First-principles data

compound  space group  case  method  result
Al$_{3}$PAs$_{2}$  P6$_{3}$mc  -  PET-OMAD-S+D3(BJ) (machine-learned potential)  lowest optical-branch frequency at the BZ center (negative for an imaginary mode) 42.35 cm⁻¹; lattice thermal conductivity (κ$_{xx}$ + κ$_{yy}$ + κ$_{zz}$)/3 at room temperature 34.85 W/(m·K); phonon thermal conductivity perpendicular to the c-axis at room temperature 38.23 W/(m·K); lattice thermal conductivity κ$_{L}$ along c at room temperature 28.10 W/(m·K); lattice thermal conductivity (κ$_{xx}$ + κ$_{yy}$ + κ$_{zz}$)/3 at room temperature with one isotope per element 34.85 W/(m·K)
Ba$_{2}$Au$_{3}$  R$\bar{3}$m  -  PBEsol  lowest optical-branch frequency at the BZ center (negative for an imaginary mode) 39.86 cm⁻¹; phonon-limited in-plane resistivity ρ$_{ab}$ at room temperature 33.23 μΩ-cm; 300 K lattice-scattering resistivity along c 36.84 μΩ-cm; electron-phonon coupling constant λ 0.385; electron mean free path at room temperature 6.837 nm
CdGaSbTe  R3m  +2.25% biaxial strain in the (0001) plane  PBEsol  lowest optical-branch frequency at the BZ center (negative for an imaginary mode) 33.24 cm⁻¹
MgCuAl  Cmcm  -  EAM (force field)  lowest optical-branch frequency at the BZ center (negative for an imaginary mode) 69.10 cm⁻¹
hcp K  -  -  PET-OMAD-S (machine-learned potential)  lowest optical-branch frequency at the BZ center (negative for an imaginary mode) 30.65 cm⁻¹
Y3Ru2In  P4/mmm  +1% biaxial strain in the (110) plane  HSE06  lowest optical-branch frequency at the BZ center (negative for an imaginary mode) 66.23 cm⁻¹
Pd7Te  Fm-3m  -  PBEsol  lowest optical-branch frequency at the BZ center (negative for an imaginary mode) 10.82 cm⁻¹
RhPd5  P4/mmm  -  r2SCAN  lowest optical-branch frequency at the BZ center (negative for an imaginary mode) 68.43 cm⁻¹
ZrNiGe half-Heusler  -  +3% equibiaxial strain in (001)  SG4  lowest optical-branch frequency at the BZ center (negative for an imaginary mode) 191.8 cm⁻¹
Ag2La2ON3  Pm  -  SevenNet-l3i5 (machine-learned potential)  lowest optical-branch frequency at the BZ center (negative for an imaginary mode) 47.81 cm⁻¹
AgCdVSO$_{3}$  P1  in the AgZnVSO$_{3}$ lattice  MACE-MPA-0 (machine-learned potential)  lowest optical-branch frequency at the BZ center (negative for an imaginary mode) 39.67 cm⁻¹
Ba$_{2}$TaSnO$_{6}$  Fm$\bar{3}$m  -  r2SCAN  lowest optical-branch frequency at the BZ center (negative for an imaginary mode) -81.05 cm⁻¹